First-principles data

When interstitial O in amorphous In-Ga-Zn oxide (In:Ga:Zn = 3:1:1) (at a site where it rests at charge 0 as a peroxide ion, with O bonded to In at 2.23 Å, In at 2.26 Å, and O bonded to In at 2.08 Å, Ga at 2.14 Å, Fermi level at the conduction band minimum, against ½O2) is calculated with HSE06 (relaxed in HSE06) (remark: a learned potential made the glass; not checked against measurements, and a related check on crystals missed; one site in one model; includes a lasting rearrangement of the glass), the formation energy (charge -1) is 0.59 eV and the formation energy (charge -2) is -0.47 eV.
When a loss peak (mostly the scissor of NH2 bonded to Ga) in the infrared difference spectrum (after less before, reacting groups only, field normal to the surface, 20 cm-1 line width) of the step N-H* + HfCl4 → N-HfCl3* + HCl on GaN(10$\bar{1}$0) surface with each top-layer Ga capped by one NH$_2$ and each top-layer N by one H (1.0 nm² per periodic cell) is calculated with r²SCAN+rVV10 (remark: not checked against measurements; the product may have lower forms), the infrared intensity lost (per cell, as that of one line of the same height) is 37 km/mol.
When an ordered monolayer of the thiol C11H24S (R-SH → RS* + H*, R = undecyl, H* on a surface anion) on clean AlN(10$\bar{1}$0) surface (4.32 × 10¹⁴ molecules/cm², 2 per cell) is calculated with rev-vdW-DF2 (remark: this kind of calculation missed its lab check; such tilts were far too large), the mean tilt of the tails from the surface normal is 42.5 degrees.
When the reaction MoCp(CO)2(NO)* → MoCp(CO)(NO)* + CO* on Mo(110) precovered with 9.1 CO per nm² (slab cell with a surface area of 1.75 nm²) is calculated with harmonic transition-state theory on RPBE//rev-vdW-DF2 (remark: an adsorbed state may be short-lived; the barrier may be too high, as the path starts above the reactants' lowest state; may be too fast, as any rise to the separated fragments isn't counted), the log10 of the forward rate constant in s⁻¹ (200 °C) is -4.4, the log10 of the forward rate constant in s⁻¹ (300 °C) is -1.2 and the log10 of the forward rate constant in s⁻¹ (400 °C) is 1.0.
We ran HSE06 on r²SCAN geometries on an O atom (bonded to 2 Ga and 1 Zn; 2.70 Å from the defect) at an O vacancy (charge +2; the missing O was bonded to 1 Ga and 2 Zn; nearest metals Ga at 2.2 Å, Zn at 2.4 Å, Zn at 2.6 Å, Ga at 3.2 Å and Ga at 3.5 Å) in a-In–Ga–Zn–O with cation ratio In:Ga:Zn = 1:4:1 (remark: such values missed their lab check; a learned potential made the glass; includes a lasting rearrangement of the glass) and found that its quadrupole coupling C_Q of ¹⁷O is 5.30 MHz.
When the reaction [Fe(C$_3$H$_4$N$_2$)(H$_2$O)$_5$]²⁺ + C$_3$H$_4$N$_2$ ⇌ [Fe(C$_3$H$_4$N$_2$)$_2$(H$_2$O)$_4$]²⁺ + H$_2$O in aqueous solution (ligand, in any protonation state: pyrazole) is calculated with ωB97M-V/SMD//B3LYP-D4 with 12 explicit outer waters (remark: this method missed its lab check; the method's mean absolute error on like measurements is 2.5 log units), the log10 of the binding constant at 25 °C is 0.8 and the standard Gibbs energy of reaction at 25 °C is -4.3 kJ/mol.
We ran HISS on Tc replacing Ti in rutile TiO$_2$ (net spin moment: 3 μB for charge -2, 4 μB for charge -3) (remark: a lower electronic state was found; the carrier changes its orbital on the way; depends on the cell's size; from an extrapolated curve; such barriers missed their lab check, and real ones can be far lower) and found that its classical capture barrier from the configuration-coordinate curves (electron capture at charge -2) is 0.01 eV.
When Ca replacing La in rhombohedral LaAlO$_3$ (net spin moment: 1 μB for charge 0, 0 μB for charge -1) is calculated with DD-r²SCAN + one-dimensional multiphonon theory with HSE06 coupling (remark: from an extrapolated curve; near or past the s-wave limit, so it only shows fast capture; such values missed their lab check badly, and real capture can be far faster), the direct multiphonon capture cross-section at 300 K (hole capture at charge -1) is 7.3e-14 cm².
We ran PBEsol on HSE06 geometries on Tc on Hf's site in monoclinic HfO2 [P21/c] (charge +2, spin 1/2, about C1 symmetry, nucleus: O with 1 Tc at 1.82 Å and 2 Hf at 2.24 to 2.25 Å, 1.82 Å from the atom with the most spin) and found that its isotropic ¹⁷O hyperfine coupling a is 1.31 MHz, its axial ¹⁷O hyperfine coupling b (A∥ = a + 2b) is -10.6 MHz, its quadrupole coupling eQVzz/h of ¹⁷O is 4.44 MHz and its net spin on the atom (in its Voronoi cell) is 0.048 electrons.
We ran DFT-PBEsol on the band of the rock of NH2 bonded to Si (3 modes per cell) at the reacting site after the step N-H* + SiMe3(NMe2) → N-SiMe2(NMe2)* + CH4 on β-Si3N4(0001) with 6.0 NH2 and 6.0 NH per nm² (1.5 nm² cell) (remark: not checked against measurements; the product may have lower forms; rough, from few k-points) and found that its infrared intensity (per cell, summed over both in-plane directions) is 330 km/mol.
We ran binary-encounter-Bethe (BEB) theory on G0W0 levels//ωB97X-D3(BJ) on gaseous SiMe3I (name: iodotrimethylsilane) (remark: not checked against measurements) and found that its electron-impact ionization rate coefficient (Maxwellian electrons, kT = 2 eV) is 6.8e-16 m³/s, its electron-impact ionization rate coefficient (Maxwellian electrons, kT = 3 eV) is 5.1e-15 m³/s, its electron-impact ionization rate coefficient (Maxwellian electrons, kT = 5 eV) is 3.1e-14 m³/s and its electron-impact ionization rate coefficient (Maxwellian electrons, kT = 10 eV) is 1.5e-13 m³/s.
When 2% biaxially compressed free-standing ML 2H-WS$_2$ containing one Ta_W defect is calculated with rev-vdW-DF2 (remark: depends on the cell's size; a carrier spreads over the cell; not checked against measurements), the formation energy when neutral (from bcc Ta and bcc W) is -0.28 eV.
We ran PBE0-D3(BJ)//ωB97X-D3(BJ) on the gas-phase insertion reaction of GeH$_2$ with Ga(CH$_3$)$_3$ giving Ga(GeH$_2$CH$_3$)(CH$_3$)$_2$ and found that its reaction enthalpy at 298 K is -199.1 kJ/mol.
When a C atom (bonded to 3 H and C; one of 3 alike) of intact adsorbed (3-aminopropyl)triethoxysilane on hydroxylated ($\bar{1}$11) surface of monoclinic ZrO$_2$ with 4.5 bridging OH groups per nm² (coverage 0.75 × 10¹⁴ cm⁻²) is calculated with r²SCAN+rVV10 (remark: a bond of the surface opens), the shortest bond length C-H is 1.09 Å, the longest bond length C-H is 1.10 Å, the bond length C-C is 1.51 Å and the height above the adsorbate-free surface's top heavy atom is 1.5 Å.
We ran RPBE on r²SCAN geometries on Fe dissolved in hexagonal TiB$_2$ [P6/mmm, no. 191] (chemical-potential range limited by precipitation of the pure elements or by vacancies forming spontaneously, without other compounds as competing phases) (remark: not checked against measurements; may not be converged with the cell's size; this route is in doubt) and found that its equilibrium activation energy of diffusion as an interstitial, from its most stable site (Ti-rich) is 4.50 eV and its equilibrium activation energy of diffusion as an interstitial, from its most stable site (B-rich) is 7.33 eV.
When the reaction of TaI$_5$ with CH$_3$CH$_2$OH to form Ta(CH$_3$CH$_2$O)I$_4$ and HI in the gas phase is calculated with ωB97X-D3(BJ), the Ta-O distance (new bond in the first product) is 1.83 Å, the Ta-O Mayer bond order (new bond in the first product) is 1.29, the Hirshfeld charge on the Ta in the first product is 0.44 e, the H-I distance (new bond in the second product) is 1.61 Å and the H-I Mayer bond order (new bond in the second product) is 0.99.
When rock-salt-structured CaO with Ca-site Zn substitution (4 in 16 f.u.) (stress-free P1 structure, one SQS configuration, axes of the pseudocubic cell with a ≤ b ≤ c) is calculated with DFT-PBEsol (remark: not checked against measurements; functionals give different space groups; includes local shifts around the defects), the mean polar displacement of Ca along a is 0.001 Å, the mean polar displacement of Ca along b is 0.026 Å, the mean polar displacement of Ca along c is 0.029 Å and the ionic polarization from formal charges is 10.3 μC/cm².
We ran r²SCAN+rVV10 on r²SCAN geometries on the recoil ejection of H from the surface of (111)-oriented Si slab with one Si-H bond per top atom, to which 1.7 HCl per nm² is then added (outermost H atom with 1 H-Si bond to the surface, recoil along the outward surface normal, 1.15 nm² cell, 0 K) (remark: the same calculation in r2SCAN missed its lab check on differences between elements' cohesive energies) and found that its frozen-atom removal energy (to take neutral H far away with every atom frozen) is 3.66 eV.
We ran HSE06 ΔSCF on r²SCAN+rVV10 geometries on an N atom (in C5H9N2, which has no bond to the surface; bonded to 3 C; one of 2 alike) of reacted 1,3-dimethylimidazol-2-ylidene (turned into C5H9N2 (with H from the slab, with no bond to the surface)) on amorphous SiO$_2$ bearing 2.1 trimethylsiloxy (OSiMe3) groups and 2.1 OH per nm² (coverage 0.69 × 10¹⁴ cm⁻²) (remark: its lab check passed, but had no case like this; one small patch, and a learned potential made the glass; the surface is metastable, as it has a lower form; other products may be lower) and found that its core-level N 1s binding energy (from the vacuum level of the adsorbate-free surface, calibrated to one measured line) is 407.21 eV.
We ran r²SCAN+rVV10 on the reaction SnH3* + H* → SnH2* + H2(g) (elimination from an adsorbed fragment; the group's H leaves with the other site's H) at two bonded surface atoms (Ge-SnH3 and Ge-H) on otherwise passivated Si(110):H surface (A$_{cell}$ = 1.25 nm²) and found that its H-H distance at the transition state (a bond that the reaction forms) is 0.82 Å, its Sn-H distance at the transition state (a bond that the reaction breaks) is 2.26 Å and its Ge-H distance at the transition state (a bond that the reaction breaks) is 2.19 Å.
When an O atom (bonded to 2 Ga and 1 Zn; 2.78 Å from the defect) at an O vacancy holding one H (charge -1; as H on metal; the missing O was bonded to 3 Ga; nearest metals Ga at 1.8 Å, Ga at 1.8 Å, Ga at 2.5 Å, Ga at 3.4 Å and Ga at 3.7 Å) in amorphous Ga-Zn oxide (Ga:Zn = 5:1) is calculated with LAK on r²SCAN geometries (remark: such values missed their lab check; a learned potential made the glass; metals trap two of the electrons), the quadrupole coupling C_Q of ¹⁷O is 5.85 MHz.
When Sn at a substitutional site next to N at a substitutional site in diamond-cubic Ge (at the measured lattice, charge +1, C3v symmetry, local vibrational mode: the 2nd highest of 2, 2-fold degenerate) is calculated with DFT-r2SCAN, the share of the mode's kinetic energy (on the defect's N) is 0.91, the share of the mode's kinetic energy (on a Ge 2.11 Å from the defect's N, the highest in share of 3 such) is 0.02, the share of the mode's kinetic energy (on a Ge 2.11 Å from the defect's N, the 2nd highest in share of 3 such) is 0.02 and the share of the mode's kinetic energy (on a Ge 2.11 Å from the defect's N, the 3rd highest in share of 3 such) is 0.02.
When the band of the skeletal bend at N bonded to two C and Si (mixed with the torsion of CH3 bonded to C; skeletal bend at CH2 bonded to C and N; the 3rd highest in wavenumber of 3 such; one mode per cell) at the reacting site before the step O-SiH2(NEt2)* + H2O → O-SiH2(OH)* + HNEt2 (earlier: SiH2(NEt2)2 binds at O-H and loses NEt2 as HNEt2) on amorphous InGaZnO$_4$ with 6.9 OH/nm² (1.2 nm² per periodic cell) is calculated with DFT-PBEsol (remark: not checked against measurements; one small patch, and a learned potential made the glass), the infrared intensity (per cell, field normal to the surface) is 0.0 km/mol.
When the gas-phase ligand exchange TiH2Br2 + SiH4 → TiH3Br + SiH3Br is calculated with r²SCAN-D4//ωB97X-D3(BJ) (remark: not checked against measurements), the reaction enthalpy at 298 K is 133.9 kJ/mol.
When a Zn atom (bonded to 5 O at 1.95 to 2.26 Å) in a-In–Ga–Zn–O with cation ratio In:Ga:Zn = 1:3:2 (quenched structure 6, no defects) is calculated with r²SCAN with semicore states (remark: such values missed their lab check; a learned potential made the glass), the quadrupole coupling C_Q of ⁶⁷Zn is 21.4 MHz.
When N on As's site next to a vacancy of Ga in zinc-blende GaAs [F-43m] (in its lowest form at each charge) is calculated with DFT-HSE06 (remark: it may have changed its form), the change in formation energy at -2% biaxial strain in the (001) plane in the most favourable orientation (charge -2, Fermi level at the valence band top) is -623 meV.
When an O atom (bonded to 1 Ga and 2 Zn; 2.85 Å from the defect) at an O vacancy holding two H (charge +2; as one H on metal and a hydroxyl; the missing O was bonded to 2 Ga and 1 Zn; nearest metals Ga at 1.7 Å, Ga at 1.9 Å, Zn at 2.3 Å, Zn at 2.7 Å and Ga at 3.4 Å) in amorphous Ga-Zn-O with Ga:Zn = 1:1 is calculated with LAK on r²SCAN geometries (remark: such values missed their lab check; a learned potential made the glass), the quadrupole coupling C_Q of ¹⁷O is -3.87 MHz.
We ran optB88-vdW//rev-vdW-DF2 on Ta(NH)I$_3$ adsorbed on the N-terminated (10$\bar{1}$1) surface of ε-TaN (remark: the same calculation in rev-vdW-DF2 missed its lab check; a pose with a barely broken bond is lower; some starts fell apart, so it may be short-lived) and found that its formation energy (against Ta(s), HI(g), NH3(g) and H2(g)) is -7.01 eV.
When the first intermediate in the aqueous oxidation of the Ga-P bond of Ga(OH)2(H2O)-PH2 (a cluster model of GaP) by H2O2 with H3O⁺ (3 further explicit waters, etchant at 1 mol/L, its parts already together, multistep oxidation; at this point: with the bond whole and no new group other than water on the metal) is calculated with B3LYP-D4/C-PCM, the Ga-P distance (bond to the leaving group) is 2.429 Å.
We ran RPBE on F diffusion along the coincidence interface of Rh(111) with bcc Ta(110) (heterointerface cell of 6:5 surface cells at 19.5°, Ta lattice strained to fit by -0.4% and -2.4%) (remark: the same calculation in r2SCAN missed its lab check; an idealized interface; metastable, as the host can rebuild around the defect) and found that its migration barrier of the pair of substitutional F and a vacancy on Rh sites (along [1-21]) is 1.29 eV.
We ran DFT-HSE06 on Ga on As's site near the interface of Al2O3 on As-terminated GaAs(001) (9.4 Å into the GaAs from interface 2, the lower As-terminated (001) face of GaAs against Al2O3, at a site bonded to 4 Ga) (remark: one site in one model; one charge is only metastable; not converged with the cell's size; this method missed its lab check) and found that its vertical level above valence band of GaAs (charge +2 to +1) is 0.01 eV, its relaxation energy after the vertical transition (charge +2 to +1) is 0.25 eV and its mass-weighted displacement ΔQ between the charge states (+2/+1) is 3.2 amu^½ Å.
We ran DFT-r2SCAN on an O atom (bonded to 1 In, 1 Ga and 1 Zn; 3.14 Å from the defect) at interstitial H (charge +1; as a hydroxyl; nearest metals Ga at 2.5 Å, In at 2.7 Å, Zn at 2.7 Å, Zn at 2.7 Å and Zn at 2.9 Å) in a-In–Ga–Zn–O with cation ratio In:Ga:Zn = 1:1:2 (remark: such values missed their lab check; a learned potential made the glass) and found that its quadrupole coupling C_Q of ¹⁷O is 5.20 MHz and its field-gradient asymmetry η is 0.52.